First-principles data

Formula; Case; Method; Remark; ε∞ (mean)
tetragonal P42/nmc HfO2 containing 12.5 La atoms per 100 cation sites and 3.12 compensating vacancies per 100 O sites (dopants successively filling adjacent cation sheets normal to the polar phase's [010] direction); unstrained Hf28La4O62 supercell; HSE06; "not checked against measurements; the tetragonal cell is distorted, and is tetragonal only on average"; 4.39